DFT results

1. tetragonal FeCuBr₄ (space group I-4): r²SCAN+U+rVV10 shifted to the HSE06 gap calculated onset energy in excess of the band gap E_g 0.03 eV, direct-transition absorption onset at α = 10 × 10⁴ cm⁻¹ 2.21 eV, 589 nm absorption coefficient due to k-conserving transitions 0.00 per μm, ideal solar cell efficiency for a 0.5 μm thick absorber with direct absorption only 18.9 %
2. orthorhombic MoNbTa₂B₄ (space group Amm2): r2SCAN 400–700 nm absorption cross section per volume of a sphere in water in the small-particle limit 15 μm²/μm³, 700–1350 nm absorption cross section per volume of a sphere in water in the small-particle limit 4.7 μm²/μm³